Simulation summary

Formula, Symmetry, System, Functional, Remark, Result
beta-Si3N4, P63/m, "nearest-neighbor Si_{N}–V_{N} pair, ground-state configuration in each charge state", DD-r²SCAN, not checked against measurements, "relaxation volume ΔV_rel of the 0 charge state 11.7 Å3; biaxial strain coefficient of the formation energy, (001) plane, tensile strain positive, charge state q = 0 -270 meV/%; dE_f/dε for uniaxial stress ∥ [100] (ε > 0 in tension, q = 0, min. over orientations) -374 meV/%; rate of change of the formation energy with uniaxial-stress tensile strain along [100], q = 0, highest value over orientations 97 meV/%"
Ni2Al3 intermetallic, P-3m1, "Ti_{Al}, Al 2d site", r2SCAN meta-GGA, -, "ΔV_rel, 180-site supercell 3.3 Å3; shortest defect–Ni distance 2.44 Å; Bader net charge of the titanium atom forming the defect 1.39 e"